{"compound": "asymmetric 52.2° Σ75 (3 -4 0)/(2 -11 10) grain boundary of CsCl-type NiAl with interstitial oxygen", "system": "site ranked 17 of 141 by stability with a machine-learned interatomic potential (1 = most stable), 0.81 solute atoms/nm²", "method": "r2SCAN", "remark": "not checked against measurements; counted from an added atom in the bulk, though it's lower there on a host's site; may depend on the cell's size", "segregation energy from an interstitial site in bulk NiAl (negative if bound) [eV]": -1.40}